Crystal & Method & Remark & Result \\
\hline
a single Ni adatom at a B step (with a triangular microfacet) of Ni(111) & RPBE & - & distance to the nearest Ni atom at the step's foot 2.35 Å; Bader charge at the step's foot 0.02 e; magnitude of the Hirshfeld-partitioned spin moment at the step foot 0.82 μ_B \\
a single Ru adatom on Ru(0001) with Ni in a quarter of its top layer & r2SCAN+rVV10 & the added element's arrangement is assumed & nearest-neighbour distance to Ni at the saddle point for the most facile hop 2.32 Å; hTS of the easiest hop (zero at the clean surface's outermost atom) 1.74 Å; q_Bader(TS), lowest-barrier hop 0.03 e; absolute Hirshfeld spin moment of the adatom at the saddle point of the easiest hop 2.13 μ_B \\
a single Ru adatom on one layer of pseudomorphic Ni on Cu(100) & PBEsol & the adatom is metastable, as it's lower once it enters or rearranges the surface; the added element's arrangement is assumed & distance to the closest Ni atom at the energetically most favorable site 2.31 Å; adatom height at the lowest-energy site, relative to the outermost atom of the clean surface 1.31 Å; Bader charge at the lowest-energy site -0.05 e; Hirshfeld spin moment (absolute value) of the adsorbed atom at its global-minimum adsorption site 1.64 μ_B \\
single Mo adatom on Mo(110) with 25% of the surface-layer atoms replaced by Ni & r2SCAN+rVV10 & the added element's arrangement is assumed & distance to the closest Ni atom at the energetically most favorable site 2.34 Å; adatom height at the lowest-energy site, relative to the outermost atom of the clean surface 1.44 Å; Bader charge at the lowest-energy site -0.02 e; Hirshfeld spin moment (absolute value) of the adsorbed atom at its global-minimum adsorption site 0.00 μ_B \\